* Hf$_2$Pt$_2$ZnHg (space group C2/m): TM near-Fermi-level density of states (DOS, window half-width ≈ 0.2 eV) 0.371 states/eV per atom
* ScTiRe$_4$ (space group F$\bar{4}$3m), with the lattice vectors of ScTiMn$_4$: LDA (VWN) near-Fermi-level density of states (DOS, window half-width ≈ 0.2 eV) 0.836 states/eV per atom
* RuCu$_3$Ni$_2$ (space group P3m1): DFT (r2SCAN) near-Fermi-level density of states (DOS, window half-width ≈ 0.2 eV) 0.808 states/eV per atom, spin polarization near the Fermi level -35.08 %, maximum local spin moment 0.731 μ_B
* Pt$_2$CuAs (space group Fm$\bar{3}$m): DFT (LDA) near-Fermi-level density of states (DOS, window half-width ≈ 0.2 eV) 0.637 states/eV per atom, Fermi velocity averaged over the Fermi surface 5.105 10⁵ m/s
* Mg3Cu4Al (space group P4/mmm), on the lattice of Mg3Rh4Al: DFT (r2SCAN) near-Fermi-level density of states (DOS, window half-width ≈ 0.2 eV) 0.248 states/eV per atom
* ZrCoNiSi$_2$ (space group I$\bar{4}$m2), +2% strain along [001], no Poisson relaxation: AM05 near-Fermi-level density of states (DOS, window half-width ≈ 0.2 eV) 0.795 states/eV per atom, maximum local spin moment 0.000 μ_B, E$_{strain}$ 4.834 meV atom⁻¹, uniaxial stress (+ tensile, − compressive) 5.928 GPa
* V$_3$Cu$_2$ (space group I4/mmm), at 4 GPa: AM05 near-Fermi-level density of states (DOS, window half-width ≈ 0.2 eV) 0.737 states/eV per atom
* bismuth monotelluride (BiTe) (space group Fm$\bar{3}$m), with the lattice vectors of InTe: hybrid DFT (HSE06) near-Fermi-level density of states (DOS, window half-width ≈ 0.2 eV) 0.677 states/eV per atom, Fermi velocity averaged over the Fermi surface 13.70 10⁵ m/s
* TiMo$_2$ (space group Fd$\bar{3}$m): optB88-vdW near-Fermi-level density of states (DOS, window half-width ≈ 0.2 eV) 0.603 states/eV per atom
* Zr$_2$SnSe$_3$Te$_3$ (space group P3m1), with the lattice vectors of Zr$_2$TiSe$_3$Te$_3$: DFT (PBEsol) near-Fermi-level density of states (DOS, window half-width ≈ 0.2 eV) 0.413 states/eV per atom
* ScHf$_3$N$_4$ (space group Pm$\bar{3}$m): DFT (PBEsol) near-Fermi-level density of states (DOS, window half-width ≈ 0.2 eV) 0.270 states/eV per atom
* MoNi$_3$Zn$_2$ (space group P4/mmm): DFT (LDA) near-Fermi-level density of states (DOS, window half-width ≈ 0.2 eV) 0.554 states/eV per atom
* LaCu2Si (space group R-3m): HISS near-Fermi-level density of states (DOS, window half-width ≈ 0.2 eV) 0.493 states/eV per atom, Fermi velocity averaged over the Fermi surface 5.469 10⁵ m/s, modulus of rigidity (Hill average) 43.42 GPa, polycrystalline Young's modulus (Hill) 112.2 GPa, elastic stiffness constant C$_{11}$ 186.8 GPa, elastic stiffness constant C$_{12}$ 57.27 GPa
* D019 La$_3$Al: MS0 near-Fermi-level density of states (DOS, window half-width ≈ 0.2 eV) 1.025 states/eV per atom
* Al$_4$NAs$_3$ (space group Pmm2), with the lattice vectors of Ga$_4$NAs$_3$: DFT (LDA) near-Fermi-level density of states (DOS, window half-width ≈ 0.2 eV) 0.036 states/eV per atom
* Ca2N2F (space group C2/c), +2% biaxial strain in the (001) plane, other dimensions held: DFT (r2SCAN) near-Fermi-level density of states (DOS, window half-width ≈ 0.2 eV) 0.273 states/eV per atom, E$_{strain}$ 5.534 meV atom⁻¹, average of the two in-plane principal stresses (tension taken as positive) 2.882 GPa
* WMoRhPt (space group Pmmm): vdW-DF-cx near-Fermi-level density of states (DOS, window half-width ≈ 0.2 eV) 0.705 states/eV per atom, Fermi velocity averaged over the Fermi surface 4.533 10⁵ m/s
* AlAgCu$_4$ (space group F$\bar{4}$3m): r2SCAN+SOC near-Fermi-level density of states (DOS, window half-width ≈ 0.2 eV) 0.415 states/eV per atom
* Rh$_2$Pd$_3$ (space group I4/mmm), with the lattice vectors of Rh$_2$Ni$_3$: SOGGA near-Fermi-level density of states (DOS, window half-width ≈ 0.2 eV) 1.250 states/eV per atom
* Ru$_7$Rh (space group P$\bar{6}$m2): DFT (PBEsol) near-Fermi-level density of states (DOS, window half-width ≈ 0.2 eV) 0.807 states/eV per atom
* ZrMoSe$_3$Te (space group P3m1), -1% (0001) biaxial strain: rVV10 near-Fermi-level density of states (DOS, window half-width ≈ 0.2 eV) 0.500 states/eV per atom, E$_{strain}$ 2.035 meV atom⁻¹, average of the two in-plane principal stresses (tension taken as positive) -1.092 GPa
* ZrNbSi$_2$ (space group P2$_1$/m): DFT (LDA) near-Fermi-level density of states (DOS, window half-width ≈ 0.2 eV) 0.482 states/eV per atom
* InAl$_3$N$_3$Sb (space group Pm): optB86b-vdW near-Fermi-level density of states (DOS, window half-width ≈ 0.2 eV) 0.193 states/eV per atom
* SnPtS2Te2 (space group P3m1), +2% biaxial strain in the (0001) plane: HSE06+D3(BJ) near-Fermi-level density of states (DOS, window half-width ≈ 0.2 eV) 0.162 states/eV per atom
* L12 Pt$_3$Sn, +1% (111) biaxial strain: hybrid DFT (HSE06) near-Fermi-level density of states (DOS, window half-width ≈ 0.2 eV) 0.234 states/eV per atom, Fermi velocity averaged over the Fermi surface 3.541 10⁵ m/s, E$_{strain}$ 3.060 meV atom⁻¹, average of the two in-plane principal stresses (tension taken as positive) 3.015 GPa
* orthorhombic Ti$_3$Sn: DFT (r2SCAN) near-Fermi-level density of states (DOS, window half-width ≈ 0.2 eV) 0.883 states/eV per atom
* LaZnPN (space group R3m): DFT (PBEsol) near-Fermi-level density of states (DOS, window half-width ≈ 0.2 eV) 0.941 states/eV per atom, Fermi velocity averaged over the Fermi surface 2.429 10⁵ m/s, modulus of rigidity (Hill average) 27.13 GPa, polycrystalline Young's modulus (Hill) 73.57 GPa, elastic stiffness constant C$_{11}$ 131.5 GPa, elastic stiffness constant C$_{12}$ 92.83 GPa
* InGa$_2$B$_2$Sb$_5$ (space group R3m): BEEF-vdW near-Fermi-level density of states (DOS, window half-width ≈ 0.2 eV) 0.121 states/eV per atom
* titanium monosilicide (TiSi) (space group P4/mmm): DFT (r2SCAN) near-Fermi-level density of states (DOS, window half-width ≈ 0.2 eV) 0.481 states/eV per atom, Fermi velocity averaged over the Fermi surface 5.138 10⁵ m/s, directionally averaged bare plasma frequency 5.825 eV, bare in-plane plasma frequency ω$_p$,ab 5.790 eV, intraband plasma frequency ω$_p$ (E ∥ c) 5.894 eV, product of resistivity and electron mean free path, averaged over directions 9.716 10⁻¹⁶ Ω m²
* Cr3Si-type Mo$_3$Pt: DFT (PBEsol) near-Fermi-level density of states (DOS, window half-width ≈ 0.2 eV) 1.023 states/eV per atom
* SrNiZnAl$_2$ (space group I4mm), with the lattice vectors of SrPtZnAl$_2$: DFT (PBEsol) near-Fermi-level density of states (DOS, window half-width ≈ 0.2 eV) 0.630 states/eV per atom
* Zr$_2$CuGe (space group P4/mmm): N12 near-Fermi-level density of states (DOS, window half-width ≈ 0.2 eV) 0.737 states/eV per atom, Fermi velocity averaged over the Fermi surface 3.053 10⁵ m/s